compound	symmetry	case	functional	maximum spin magnetic moment on a single atom [μB]
CrGaS2Br2	Pmm2	sheet, 2 layers	rev-vdW-DF2	2.841